Relaxed structures from a DFT study of SiCl3F adsorbed on Si-terminated HfSi(210) (axes b < c < a)

They can include metastable forms and reference structures, such as a clean host or a free molecule. Learned potentials proposed many of the starting structures, and made any amorphous part.

A slab (Cl3FHf24Si25), relaxed in rev-vdW-DF2 with the first 20 atoms held:
53
Lattice="11.48 0 0 -4.7718 9.3161 0 0 0 25" pbc="T T F"
Si 0.788 1.233 6
Si 4.815 4.577 6
Si -1.598 5.891 6
Si 2.429 9.235 6
Hf 9.566 1.217 6.156
Hf 3.223 2.393 6.156
Hf 7.18 5.875 6.156
Hf 0.837 7.051 6.156
Hf 6.514 2.595 6.669
Hf 0.172 3.771 6.669
Hf 4.129 7.253 6.669
Hf -2.214 8.428 6.669
Si 4.923 0.411 6.825
Si 8.95 3.754 6.825
Si 2.537 5.069 6.825
Si 6.564 8.412 6.825
Si 2.329 3.303 8.543
Si 7.395 4.618 8.543
Si -0.057 7.961 8.543
Si 5.009 9.276 8.543
Hf 0.74 1.107 8.76
Hf 4.685 4.613 8.753
Hf -1.647 5.765 8.767
Hf 2.299 9.271 8.753
Hf 4.026 1.338 9.235
Hf 1.642 5.996 9.242
Hf 6.794 7.145 9.248
Hf 9.18 2.485 9.252
Si 6.451 2.527 9.352
Si 0.082 3.756 9.355
Si 4.064 7.185 9.353
Si -2.309 8.415 9.369
Hf 2.239 3.331 11.194
Hf 7.37 4.526 11.187
Hf -0.146 7.987 11.181
Hf 4.98 9.184 11.184
Si -0.15 2.069 11.341
Si 4.952 3.321 11.353
Si -2.536 6.733 11.362
Si 2.562 7.981 11.355
Hf 6.747 1.244 11.617
Hf -0.798 4.744 11.628
Hf 4.348 5.898 11.619
Hf 1.594 0.088 11.692
Si 4.012 1.185 12.028
Si 6.639 7.181 12.043
Si 9.043 2.542 12.068
Si 1.6 5.855 12.056
Cl 1.202 0.072 14.476
Cl 2.046 3.329 14.808
Si 2.253 1.474 15.595
Cl 4.185 0.925 15.809
F 1.554 1.442 17.02

A slab (Cl3FHf24Si25), relaxed in rev-vdW-DF2 with the first 20 atoms held:
53
Lattice="11.48 0 0 -4.7718 9.3161 0 0 0 25" pbc="T T F"
Si 0.788 1.233 6
Si 4.815 4.577 6
Si -1.598 5.891 6
Si 2.429 9.235 6
Hf 9.566 1.217 6.156
Hf 3.223 2.393 6.156
Hf 7.18 5.875 6.156
Hf 0.837 7.051 6.156
Hf 6.514 2.595 6.669
Hf 0.172 3.771 6.669
Hf 4.129 7.253 6.669
Hf -2.214 8.428 6.669
Si 4.923 0.411 6.825
Si 8.95 3.754 6.825
Si 2.537 5.069 6.825
Si 6.564 8.412 6.825
Si 2.329 3.303 8.543
Si 7.395 4.618 8.543
Si -0.057 7.961 8.543
Si 5.009 9.276 8.543
Hf 0.74 1.106 8.762
Hf 4.686 4.613 8.751
Hf -1.648 5.766 8.767
Hf 2.3 9.271 8.754
Hf 4.026 1.337 9.24
Hf 1.643 5.996 9.244
Hf 6.793 7.144 9.248
Hf 9.181 2.485 9.25
Si 6.452 2.527 9.352
Si 0.081 3.757 9.352
Si 4.064 7.185 9.354
Si -2.309 8.416 9.37
Hf 2.24 3.331 11.181
Hf 7.37 4.527 11.185
Hf -0.147 7.99 11.185
Hf 4.982 9.182 11.187
Si -0.149 2.068 11.338
Si 4.952 3.322 11.347
Si -2.536 6.733 11.367
Si 2.562 7.979 11.36
Hf 6.745 1.244 11.618
Hf -0.795 4.742 11.627
Hf 4.348 5.896 11.618
Hf 1.592 0.088 11.692
Si 4.011 1.196 12.047
Si 6.64 7.18 12.045
Si 9.039 2.544 12.062
Si 1.604 5.846 12.065
F 1.425 0.224 14.12
Cl 0.957 2.932 15.177
Cl 10.23 0.411 15.339
Si 0.696 0.939 15.38
Cl 1.632 0.226 17.025

A slab (Cl3FHf24Si25), relaxed in rev-vdW-DF2 with the first 20 atoms held:
53
Lattice="11.48 0 0 -4.7718 9.3161 0 0 0 25" pbc="T T F"
Si 0.788 1.233 6
Si 4.815 4.577 6
Si -1.598 5.891 6
Si 2.429 9.235 6
Hf 9.566 1.217 6.156
Hf 3.223 2.393 6.156
Hf 7.18 5.875 6.156
Hf 0.837 7.051 6.156
Hf 6.514 2.595 6.669
Hf 0.172 3.771 6.669
Hf 4.129 7.253 6.669
Hf -2.214 8.428 6.669
Si 4.923 0.411 6.825
Si 8.95 3.754 6.825
Si 2.537 5.069 6.825
Si 6.564 8.412 6.825
Si 2.329 3.303 8.543
Si 7.395 4.618 8.543
Si -0.057 7.961 8.543
Si 5.009 9.276 8.543
Hf 0.738 1.108 8.761
Hf 4.686 4.616 8.75
Hf -1.648 5.766 8.762
Hf 2.299 9.272 8.758
Hf 4.029 1.341 9.241
Hf 9.177 2.485 9.25
Hf 1.646 5.996 9.241
Hf 6.789 7.141 9.245
Si 0.077 3.758 9.349
Si -2.309 8.417 9.35
Si 6.451 2.532 9.358
Si 4.063 7.186 9.372
Hf 2.234 3.333 11.178
Hf 7.365 4.53 11.202
Hf -0.149 7.995 11.181
Hf 4.978 9.192 11.185
Si 4.942 3.325 11.338
Si -0.149 2.075 11.355
Si -2.535 6.736 11.355
Si 2.561 7.979 11.359
Hf 1.594 0.091 11.626
Hf 6.738 1.242 11.621
Hf -0.801 4.741 11.625
Hf 4.357 5.902 11.684
Si 1.582 5.85 12.042
Si 6.658 7.225 12.031
Si 3.993 1.196 12.062
Si 9.04 2.534 12.057
Cl 4.134 5.609 14.474
Cl 7.27 4.365 14.736
Si 5.922 5.654 15.532
F 6.487 7.133 15.506
Cl 5.493 5.161 17.451

A slab (Cl3FHf24Si25), relaxed in rev-vdW-DF2 with the first 20 atoms held:
53
Lattice="11.48 0 0 -4.7718 9.3161 0 0 0 25" pbc="T T F"
Si 0.788 1.233 6
Si 4.815 4.577 6
Si -1.598 5.891 6
Si 2.429 9.235 6
Hf 9.566 1.217 6.156
Hf 3.223 2.393 6.156
Hf 7.18 5.875 6.156
Hf 0.837 7.051 6.156
Hf 6.514 2.595 6.669
Hf 0.172 3.771 6.669
Hf 4.129 7.253 6.669
Hf -2.214 8.428 6.669
Si 4.923 0.411 6.825
Si 8.95 3.754 6.825
Si 2.537 5.069 6.825
Si 6.564 8.412 6.825
Si 2.329 3.303 8.543
Si 7.395 4.618 8.543
Si -0.057 7.961 8.543
Si 5.009 9.276 8.543
Hf 0.738 1.108 8.767
Hf 4.686 4.612 8.754
Hf -1.646 5.764 8.762
Hf 2.3 9.271 8.751
Hf 4.029 1.338 9.244
Hf 9.179 2.486 9.248
Hf 1.64 5.995 9.24
Hf 6.795 7.143 9.25
Si 6.45 2.527 9.354
Si 0.077 3.758 9.369
Si 4.066 7.185 9.352
Si -2.305 8.415 9.352
Hf 2.239 3.332 11.185
Hf 7.368 4.524 11.187
Hf -0.146 7.989 11.182
Hf 4.984 9.185 11.186
Si -2.535 6.726 11.338
Si 2.566 7.98 11.348
Si -0.15 2.075 11.367
Si 4.947 3.321 11.36
Hf 1.591 0.084 11.627
Hf 6.734 1.238 11.618
Hf 4.36 5.902 11.618
Hf -0.793 4.746 11.692
Si 9.026 2.522 12.045
Si 1.626 5.854 12.047
Si 3.99 1.188 12.065
Si 6.654 7.202 12.062
F -0.958 4.878 14.119
Cl -1.401 7.59 15.175
Cl 7.856 5.084 15.353
Si -1.674 5.6 15.382
Cl -0.731 4.884 17.021
